{"formula": "Au4 P10 Pb1", "sg": "R3m, #160", "xc": "PET-MAD-S 1.6 (machine-learned potential)", "cell volume per atom [Å3/atom]": 20.6}
{"formula": "Bi1 Ca4 O1 P1", "sg": "I4mm, #107", "xc": "MACE-MPA-0 (machine-learned potential)", "cell volume per atom [Å3/atom]": 25.1}